First-principles data

The reaction O-H* + HfCpCl3 → O-Hf(C5H5)Cl2* + HCl (HfCpCl3 = trichloro(cyclopentadienyl)hafnium) at a full inhibitor layer of butanethiol (bound by BuSH + OH* → C4H9S* + H2O; 3.3 per nm²), less one molecule per cell, on a-HfO2 with an OH site density of 6.7 sites/nm² (10 Pa gas pressure, 1.19 nm² cell) was studied in transition-state theory on rev-vdW-DF2//r2SCAN+rVV10 (remark: not checked against measurements; one patch of a glass that a learned potential made; with estimated vibrations), where its Arrhenius E_a of the reaction from the adsorbed state at 250 °C equals 0.79 eV, its log10 k_fwd (k_fwd in s⁻¹, adsorbed reactant) at 250 °C equals 5.5, its log10 of the back-reaction rate constant in s⁻¹ at 250 °C equals 10.3, its E_a for desorption of the gaseous product (Arrhenius, 250 °C) equals 0.28 eV, its log10(k_des/s⁻¹) of the gaseous product at 250 °C equals 12.5 and its log10 of the fraction of impinging molecules that react at 250 °C equals -0.5.

Within transition-state theory on r2SCAN+rVV10, the reaction Ir(MeCp)(chd) → Ir(chd)* + MeCp* (Ir(MeCp)(chd) = (1,3-cyclohexadiene)(methylcyclopentadienyl)iridium) on bare Ru(0001) (1.01 nm² cell, gas at 10 Pa) (remark: this method missed its lab check on sticking probabilities; a higher saddle may lie on the way; crowded by its periodic images; the adsorbed molecule has a nearly broken bond) is found to have an Arrhenius E_a of the reaction from the adsorbed state at 250 °C of 0.43 eV, a log10 of the pre-exponential factor for the reaction from the adsorbed state in s⁻¹ at 250 °C of 14.2 and a log10 k_fwd (k_fwd in s⁻¹, adsorbed reactant) at 250 °C of 10.1.

Within transition-state theory on r2SCAN+rVV10, the reaction ZnEt2 → ZnEt* + Et* (ZnEt2 = diethylzinc) at a full inhibitor layer of butanethiol (bound by BuSH → C4H9S* + ½ H2; 5.9 per nm²) on bare Mo(110) (1.54 nm² cell, gas at 10 Pa) (remark: not checked against measurements; from a constrained structure, not a true saddle; the inhibitors move aside, over an unknown barrier; the top may be a constrained point on the way into the layer; with estimated vibrations) is found to have an Arrhenius E_a of the reaction from the adsorbed state at 250 °C of 1.58 eV, a log10 of the pre-exponential factor for the reaction from the adsorbed state in s⁻¹ at 250 °C of 12.4, a log10 k_fwd (k_fwd in s⁻¹, adsorbed reactant) at 250 °C of -2.9, a log10 of the back-reaction rate constant in s⁻¹ at 250 °C of 3.7 and a log10 of the site-normalized forward reaction rate in s⁻¹ at 250 °C, treating the reaction as irreversible of -12.4.

Within transition-state theory on rev-vdW-DF2//r2SCAN+rVV10, the reaction HfCp(NMe2)3 → C11H22HfN3* + H* (by C-H scission; HfCp(NMe2)3 = (cyclopentadienyl)tris(dimethylamido)hafnium) at a full inhibitor layer of aniline (bound by aniline → C6H6N* + ½ H2; 2.7 per nm²), less one molecule per cell, on bare W(110) (1.48 nm² cell, gas at 10 Pa) (remark: not checked against measurements; an unconfirmed saddle; its electronic state is in doubt; with estimated vibrations) is found to have an Arrhenius E_a of the reaction from the adsorbed state at 250 °C of 0.10 eV and a log10 k_fwd (k_fwd in s⁻¹, adsorbed reactant) at 250 °C of 7.2.

Within transition-state theory on r2SCAN+rVV10, the reaction O-H* + Ti(NMe2)4 → O-Ti(NMe2)3* + HNMe2 (Ti(NMe2)4 = tetrakis(dimethylamido)titanium) on disordered RuO2 layer on Ru(0001), with 3.8 OH per nm² (a model of ruthenium's native oxide) (1.57 nm² cell, gas at 10 Pa) (remark: this method missed its lab check on sticking probabilities; a structure isn't fully relaxed; includes a change of the surface's moments; includes a rearrangement of the surface; one patch of a glass that a learned potential made) is found to have an Arrhenius E_a of the reaction from the adsorbed state at 250 °C of 0.39 eV, a log10 of the pre-exponential factor for the reaction from the adsorbed state in s⁻¹ at 250 °C of 12.4 and a log10 k_fwd (k_fwd in s⁻¹, adsorbed reactant) at 250 °C of 8.6.

The reaction [C8H18O3P]* + Mo(CO)6 → [C8H18O3P]Mo(CO)5* + CO at a full inhibitor layer of octylphosphonic acid (bound by OctPO3H2 → PC8H18O3* + ½ H2; 5.0 per nm²), less one molecule per cell, on pristine (100) surface of TiN (10 Pa gas pressure, 1.78 nm² cell) was studied in transition-state theory on r2SCAN+rVV10 (remark: not checked against measurements; from a constrained structure, not a true saddle; with estimated vibrations), where its Arrhenius E_a of the reaction from the adsorbed state at 250 °C equals 3.56 eV, its log10 of the pre-exponential factor for the reaction from the adsorbed state in s⁻¹ at 250 °C equals 10.6, its log10 k_fwd (k_fwd in s⁻¹, adsorbed reactant) at 250 °C equals -23.7 and its log10 of the fraction of impinging molecules that react at 250 °C equals -35.5.

Within transition-state theory on rev-vdW-DF2//r2SCAN+rVV10, the reaction MoH(C5H5)2* + H2 → MoH2(C5H5)* + CpH on Cu2O(100) with 5.6 bridging OH per nm² (a model of copper's native oxide), carrying the product of MoCp2H2 → MoH(C5H5)2* + H* (10 Pa gas pressure, 1.43 nm² cell) (remark: not checked against measurements) is found to have an Arrhenius E_a of the reaction from the adsorbed state at 250 °C of 1.94 eV, a log10 k_fwd (k_fwd in s⁻¹, adsorbed reactant) at 250 °C of -8.5, a log10 of the back-reaction rate constant in s⁻¹ at 250 °C of 1.2, an E_a for desorption of the gaseous product (Arrhenius, 250 °C) of 0.92 eV, a log10(k_des/s⁻¹) of the gaseous product at 250 °C of 9.4 and a log10 of the fraction of impinging molecules that react at 250 °C of -20.9.

Within transition-state theory on r2SCAN+rVV10, the reaction O-H* + Hf(NMe2)4 → O-Hf(NMe2)3* + HNMe2 (Hf(NMe2)4 = tetrakis(dimethylamido)hafnium) at a full inhibitor layer of bis(dimethylamino)dimethylsilane (bound by SiMe2(NMe2)2 + H* → SiC4H12N* + C2H7N; 1.8 per nm²) on a-Al2O3 with an OH site density of 7.2 sites/nm² (10 Pa gas pressure, 1.11 nm² cell) (remark: not checked against measurements; from a constrained structure, not a true saddle; one patch of a glass that a learned potential made; the slab has a lower form; the top may be a constrained point on the way into the layer; with estimated vibrations) is found to have an Arrhenius E_a of the reaction from the adsorbed state at 250 °C of 0.37 eV, a log10 k_fwd (k_fwd in s⁻¹, adsorbed reactant) at 250 °C of 4.6, a log10 of the back-reaction rate constant in s⁻¹ at 250 °C of 4.3 and a log10 of the fraction of impinging molecules that react at 250 °C of -9.4.

The reaction C6H15O3Si* + H2O → Si(nPr)(OMe)3 + OH* at a full inhibitor layer of trimethoxy(propyl)silane (bound by Si(nPr)(OMe)3 → SiC6H15O3* + ½ H2; 1.8 per nm²) on bare Pt(111) surface (10 Pa gas pressure, 1.67 nm² cell) was studied in transition-state theory on optB88-vdW//r2SCAN+rVV10 (remark: r2SCAN+rVV10 missed its lab check on layers' densities and losses), where its Arrhenius E_a of the reaction from the adsorbed state at 250 °C equals 1.52 eV, its log10 k_fwd (k_fwd in s⁻¹, adsorbed reactant) at 250 °C equals -2.4, its log10 of the back-reaction rate constant in s⁻¹ at 250 °C equals 3.6, its E_a for desorption of the gaseous product (Arrhenius, 250 °C) equals 1.37 eV, its log10(k_des/s⁻¹) of the gaseous product at 250 °C equals 5.8 and its log10 of the fraction of impinging molecules that react at 250 °C equals -14.1.

Within transition-state theory on rev-vdW-DF2//r2SCAN+rVV10, the reaction CoCp(CO)2 → Co(C5H5)(CO)* + CO* (CoCp(CO)2 = dicarbonyl(cyclopentadienyl)cobalt) on bare Cu(111) (0.88 nm² cell, gas at 10 Pa) (remark: this method missed its lab check on sticking probabilities; a structure isn't fully relaxed) is found to have an Arrhenius E_a of the reaction from the adsorbed state at 250 °C of 0.30 eV, a log10 k_fwd (k_fwd in s⁻¹, adsorbed reactant) at 250 °C of 10.2, a log10 of the back-reaction rate constant in s⁻¹ at 250 °C of 8.1 and a log10 of the site-normalized forward reaction rate in s⁻¹ at 250 °C, treating the reaction as irreversible of 4.1.

The reaction C4H7O2* + H2O → nPrCOOH + OH* at a full inhibitor layer of butanoic acid (bound by nPrCOOH + OH* → C4H7O2* + H2O; 3.4 per nm²) on amorphous SiO2 with 4.1 OH per nm² (1.45 nm² cell, gas at 10 Pa) was studied in transition-state theory on r2SCAN+rVV10 (remark: this method missed its lab check on layers' densities and losses; a higher saddle may lie on the way; one patch of a glass that a learned potential made; the slab has a lower form), where its Arrhenius E_a of the reaction from the adsorbed state at 250 °C equals 0.93 eV, its log10 of the pre-exponential factor for the reaction from the adsorbed state in s⁻¹ at 250 °C equals 12.0, its log10 k_fwd (k_fwd in s⁻¹, adsorbed reactant) at 250 °C equals 3.1, its log10 of the back-reaction rate constant in s⁻¹ at 250 °C equals 1.9 and its log10 of the fraction of impinging molecules that react at 250 °C equals -8.5.

The reaction Cl* + Si3H8 → H* + SiH(SiH3)2Cl on Si(100)-(2×1):Cl with one Cl per dimer atom (10 Pa gas pressure, 1.18 nm² cell) was studied in transition-state theory on optB88-vdW//r2SCAN+rVV10 (remark: r2SCAN+rVV10 missed its lab check on sticking probabilities; with estimated vibrations), where its Arrhenius E_a of the reaction from the adsorbed state at 250 °C equals 1.54 eV, its log10 k_fwd (k_fwd in s⁻¹, adsorbed reactant) at 250 °C equals -3.6, its log10 of the back-reaction rate constant in s⁻¹ at 250 °C equals -2.5 and its log10 of the fraction of impinging molecules that react at 250 °C equals -16.3.